Computed values

Compound  Symmetry  Theory  Elastic shear modulus [GPa]  E [GPa]  Poisson's ratio ν  Volumetric mass density [g/cm³]  Bulk modulus of elasticity [GPa]  Universal anisotropy index (5G_V/GR + KV/KR − 6)
V₂WMo₂  R3̄m  DFT (r2SCAN)  94.5  252  0.33  10.8  252  0.53
Ta2WB2  P4/mbm  DFT (r2SCAN)  224  539  0.21  15.5  306  0.06
MnZr4Te8  C2/m  r2SCAN+rVV10  29.9  72.6  0.21  6.45  41.7  0.32
Y₃NiZn₃  Imm2  DFT (r2SCAN)  22.0  59.7  0.36  5.80  68.1  1.1
Ca3Au4Sn  R-3m  DFT (r2SCAN)  16.3  45.0  0.38  9.44  61.6  0.55
Y₂ZnTe  Cmcm  r2SCAN+rVV10  34.1  86.9  0.28  5.86  64.7  1.3
NiIr  C2/m  DFT (r2SCAN)  112  295  0.32  16.6  270  0.58
Ag₃SiS₄  I4̄2m  DFT (r2SCAN)  13.2  37.2  0.40  4.59  63.6  0.95
Mn₅CrO₈  C2/m  r2SCAN+U  52.8  143  0.35  4.85  160  0.96
AgCuIn₂Sn₂S₈  Imm2  DFT (r2SCAN)  28.2  75.0  0.33  4.88  73.5  1.0
RbCO₃  C2/c  DFT (r2SCAN)  8.8  23.9  0.35  3.13  24.7  3.2
Ba2GaTe4  P21/m  r2SCAN+rVV10  15.4  39.4  0.28  5.58  28.9  1.7
CrMoO₄  Cmmm  r2SCAN+U  121  311  0.28  5.54  238  1.4
Y₆GeAs₂Se₃  C2/m  DFT (r2SCAN)  52.4  129  0.23  5.59  78.4  0.60
CaScInGa  P4mm  DFT (r2SCAN)  29.6  75.2  0.27  4.84  54.7  2.8
Sr₂CuGe₂Si  Fmmm  DFT (r2SCAN)  48.5  115  0.19  4.87  59.2  0.40
Ba₂RuH₆  Fm3̄m  DFT (r2SCAN)  22.6  57.9  0.28  4.89  44.5  0.28
Sc₂ZrNiCu₂Al₃  Amm2  DFT (r2SCAN)  53.0  138  0.30  5.07  117  2.3
BaPr₂FeS₅  I4/mcm  DFT (r2SCAN)  37.3  94.0  0.26  4.95  65.4  0.05
La₅Ni₆In₁₁  Cmmm  DFT (r2SCAN)  41.1  105  0.28  7.94  79.6  0.03
PdPtF₆  R3̄  DFT (r2SCAN)  22.1  56.5  0.28  6.59  41.4  3.3
LaCu₂GaSi  I4mm  DFT (r2SCAN)  59.0  149  0.26  6.82  102  0.19
BaMn2O3  Immm  r2SCAN+U  51.1  133  0.30  5.75  111  0.35
Bi₃InS₆  Cmc2₁  r2SCAN+rVV10  18.8  50.8  0.35  6.16  55.6  0.64